Calculated properties

the reaction Ru(hfac)* → Ru(CF3C(O)CC(CF3)O)* + H* on Ru(0001) (hfac: hexafluoroacetylacetonate) was studied in harmonic transition-state theory on RPBE//rev-vdW-DF2, where its 200 °C forward rate constant, log10(k/s⁻¹) equals 11.3, its 300 °C forward rate constant, log10(k/s⁻¹) equals 11.6, its 400 °C forward rate constant, log10(k/s⁻¹) equals 11.9 and its log10 k_b (s⁻¹ per site, unit coverages) at 300 °C equals 7.6. Within harmonic transition-state theory on optB88-vdW//rev-vdW-DF2, dissociation of adsorbed cyclo[CH(O)CH2CHCHCHCHCH2CH] into cyclo[C(O)CH2CHCHCHCHCH2CH]* and H* on Cu(111) (remark: the same calculation in rev-vdW-DF2 missed its lab check on barriers) is found to have a 200 °C forward rate constant, log10(k/s⁻¹) of 6.6, a 300 °C forward rate constant, log10(k/s⁻¹) of 7.9, a 400 °C forward rate constant, log10(k/s⁻¹) of 8.9 and a log10 k_b (s⁻¹ per site, unit coverages) at 300 °C of 3.6. the gas-phase reaction Mn(EtCp)2 → Mn(EtCp) + EtCp was studied in a collision-limit estimate on r2SCAN-D4//PBE0-D3(BJ) (remark: not checked against measurements; the functionals disagree widely; a ground state's spin is unsure), where its log10(k∞,max/s⁻¹) at 200 °C equals -9.8, its log10(k∞,max/s⁻¹) at 300 °C equals -4.2 and its log10(k∞,max/s⁻¹) at 400 °C equals -0.3. a BaTiO3(001) thin-film capacitor (polar tetragonal P4mm phase) with TiC(001) electrodes at zero bias (short circuit) (16 cation planes thick, ending in TiO2 below and BaO above, rock-salt TiC strained to fit the film, abrupt single-domain model) was studied in LDA on r2SCAN+rVV10 geometries (remark: not checked against measurements; the electrode is strained by up to 8.2%; a band edge may be pinned at the Fermi level; sensitive to the k-mesh; carriers spilled into the film in r2SCAN+rVV10, so barriers and fields reflect a pinned band edge, not the interface; such voltages were far off in lab checks, mostly with the wrong sign), where its V_bi at D = 0 (top electron barrier minus bottom) equals -0.27 V. An O atom (neighbours Zn at 1.89 Å (which has 3 O), Ga at 1.92 Å (4 O), Ga at 2.13 Å (5 O), In at 2.22 Å (5 O); 1.81 Å from the defect) at an O vacancy (charge +2; the missing O was bonded to 1 In, 1 Ga and 2 Zn; nearest metals Zn at 2.0 Å, Ga at 2.1 Å, Zn at 2.1 Å, In at 2.9 Å and Zn at 3.1 Å) in amorphous InGaZnO4 of low density (4.75 g/cm³) (1 eV broadening, energy scale calibrated to ZnO's measured peak) was studied in r2SCAN with half a core hole (remark: not checked against measurements; a learned potential made the glass), where its O K-edge σ_abs at peak 1 of 4 equals 1.24 Mb, its peak absorption cross section at the oxygen K edge (2nd peak out of 4) equals 0.97 Mb, its O K-edge XANES intensity at the top of peak 3 of 4 (as a cross section) equals 0.93 Mb and its σ_peak (O K-edge, peak 4 of 4) equals 0.60 Mb. Within HSE06 on r2SCAN+rVV10 geometries, rocksalt Al0.67Sc0.33N with O on 12.5% of the anion sites and compensating vacancies on 4.17% of the cation sites (fully relaxed Al30Sc16N42O6 supercell, one special quasi-random structure) (remark: not checked against measurements) is found to have a valence-band maximum relative to that of the wurtzite phase, aligned at the anions of 0.76 eV and a ΔCBM vs. wurtzite, anion alignment of -0.95 eV. Within ωB97M-V/C-PCM//B3LYP-D4, the aqueous cleavage of the Si-Ge bond of SiH2(GeH3)-GeH3 (a cluster model of SiGe) by H3PO4 (3 further explicit waters, etchant at 1 mol/L, direct path with no adduct) (remark: this method missed its lab check; in ωB97M-V/SMD it lies below a neighboring minimum, so is no barrier from that side) is found to have a relative Gibbs energy of TS2 (hydrogen transfer, 25 °C, separated reactants as zero) of 109.5 kJ mol⁻¹. HfO2 in the antipolar Pbca phase with Mo substituting on 6.25% of cation sites and cation vacancies on 3.12% of cation sites compensating the charge (fully relaxed Hf29Mo2O64 supercell, one special quasi-random structure) was studied in r2SCAN+rVV10 (remark: not checked against measurements), where its relative energy with respect to the ferroelectric Pca2_1 phase equals -12.6 meV per formula unit. Within r2SCAN-D4/SMD//B3LYP-D4, the oxidation of SiH2(OH)-Si(GeH3)3 (a cluster analogue of SiGe) at its Si-Si linkage by H2O2 in aqueous media (3 additional explicit water molecules, 1 M etchant, stepwise oxidation) (remark: this method missed its lab check; the change with temperature is unreliable) is found to have a log10 of the Eyring rate constant per bond (s⁻¹) at 80 °C and 1 M etchant of 1.4. H interstitial in amorphous In-Ga-Zn-O (In:Ga:Zn = 2:1:3) (structure 4, 162 atoms per cell) was studied in DD-PBE0 (remark: a learned potential made the glass; not checked against measurements), where its level depth E_C − ε(+1/-1) with each charge at its own most stable site (charge -1 limited to the hydride form) equals -0.74 eV and its defect level +1/-1 below E_C (positive = below the CBM), with each charge state at its minimum-energy site equals -0.42 eV. Within B2GP-PLYP-D3(BJ)//ωB97X-D3(BJ), CF3⁻ formation via Zn atom loss upon electron attachment to gas-phase Zn(CF3) (remark: not checked against measurements) is found to have a thermochemical threshold at 0 K of -1.00 eV. the gas-phase dissociative ionization e⁻ + MnF → Mn + F⁺ + 2 e⁻ was studied in r2SCAN-D4//ωB97X-D3(BJ) (remark: not checked against measurements), where its thermochemical threshold at 0 K equals 22.69 eV. Within DFT (r2SCAN), the Cu-Ti pair (Cu on Al's site and Ti on Al's site) in Al (Fm-3m) (108-site supercell, 2.91 Å apart, on lattice sites 2.82 Å apart, sharing 4 host neighbours) is found to have a d_min(Ti-Al) of 2.78 Å and a distance of the titanium atom from its nominal lattice position of 0.01 Å. A Si interstitial in 4H-silicon carbide (P63mc, No. 186) (4H polytype, charge +3, spin 1/2, about C3v symmetry, nucleus: Si with 3 C at 1.83 Å and 6 Si at 2.36 to 2.37 Å, part of the defect and with the most spin) was studied in r2SCAN on HSE06 geometries (remark: this charge is never the stable one), where its site spin magnetisation (Voronoi-cell integration) equals 0.344 electrons. Within hybrid DFT (HSE06), interstitial Ni in ordered Ga0.125Al0.875N (Cm, No. 8) (atomically ordered alloy) is found to have a d_min(Ni–N), q = +2 of 2.05 Å, a d_min(Ni–N), q = +1 of 1.95 Å, a d_min(Ni–N), q = 0 of 1.89 Å and a d_min(Ni–N), q = -2 of 1.84 Å. A substitutional Cr impurity at the Al site in aluminum nitride (1 × 10^20 defects per cm^3, each with charge +1 and 2 unpaired electrons, no scattering by free carriers, mean over crystal directions) was studied in PBEsol (partly with r2SCAN force constants) + T-matrix and Boltzmann transport (remark: the same calculation in r2SCAN missed its lab check on dopants that give free carriers; the defect's scattering is probably a little low; leaves out scattering by the defect's spin or reorientation), where its relative decrease in lattice thermal conductivity κ_L at 300 K equals 40 % and its 1/κ_defective − 1/κ_pristine at 300 K equals 2.1 m K/kW. the bond scission of adsorbed CH3N that gives CH3* and N* on tungsten (110) was studied in harmonic transition-state theory on optB88-vdW//rev-vdW-DF2 (remark: the same calculation in rev-vdW-DF2 missed its lab check on barriers), where its 200 °C forward rate constant, log10(k/s⁻¹) equals -2.7, its 300 °C forward rate constant, log10(k/s⁻¹) equals 0.1, its 400 °C forward rate constant, log10(k/s⁻¹) equals 2.1 and its log10 k_b (s⁻¹ per site, unit coverages) at 300 °C equals -4.4. the gas-phase dissociative ionization e⁻ + Si(nPr)F2 → SiF2⁺ + nPr + 2 e⁻ was studied in r2SCAN-D4//ωB97X-D3(BJ) (remark: not checked against measurements), where its thermochemical threshold at 0 K equals 12.20 eV. the Σ3 asymmetric tilt GB in fcc Rh, (771) plane of one grain facing (113) of the other, tilt axis [1-10] was studied in DFT (PBEsol) (remark: the same calculation in r2SCAN missed its lab check), where its grain-boundary energy, γ_GB equals 0.884 J m-2. HfCl4 adsorbed on a full inhibitor layer of aniline (bound by aniline → C6H6N* + ½ H2; 2.0 per nm²), less one molecule per cell, on bare Co(0001) slab (1.47 nm² surface unit cell, gas-phase pressure of 10 Pa) was studied in transition-state theory on optB88-vdW//r2SCAN+rVV10 (remark: not checked against measurements; with estimated vibrations), where its log10 of the equilibrium fractional coverage by the intact molecule at 250 °C, ignoring reactions equals 0.0. Nitrogen atoms inserted at random interstitial positions in molybdenum (Im-3m, No. 229) (concentration of 6.0 per 100 host sites, no thermal vibrations, isotropic average) was studied in r2SCAN + Kubo-Greenwood on PBEsol geometries (remark: not checked against measurements), where its residual electrical resistivity equals 35.9 μΩ cm and its specific residual resistivity of the defects ρ_0/c equals 6.0 μΩ cm per % of sites. benzaldehyde adsorbed on TiN(111), with a full layer of O in the places of the next N (non-dissociative adsorption, θ = 1.08 nm⁻²) was studied in r2SCAN+rVV10 (remark: an idealized termination; a bond of the surface opens), where its d_min(O_ads-Ti_surf) equals 1.91 Å, its largest change in C-O bond length on adsorption equals 0.095 Å, its maximum change in C–C bond length upon adsorption equals -0.062 Å and its largest change in C-H bond length on adsorption equals -0.020 Å. Within ωB97M(2) with measured sublimation enthalpies and rev-vdW-DF2's formation energy of the solid, the reaction 2 CoCp2(g) + 5 Al(CH3)3(g) + 35/2 H2(g) → Co2Al5(s) + 10 C2H4(g) + 15 CH4(g) (remark: the same calculation in ωB97M-V missed its lab check) is found to have a ΔH_rxn(298 K) of -10.08 eV. A surface Ti atom (bonded to 5 O; 1.6 Å below the surface's top heavy atom; one of 3 alike) of fluorinated anatase TiO2(001), with 4.7 terminal F per nm² was studied in HSE06 ΔSCF on r2SCAN+rVV10 geometries (remark: its lab check passed, but had no case like this; the real surface's full reconstruction is left out; its calibration, in a metal, may not carry over; less sure for a transition metal in a compound), where its Ti 2p3/2 BE (vs. E_vac, one-point calibration to experiment) equals 464.47 eV.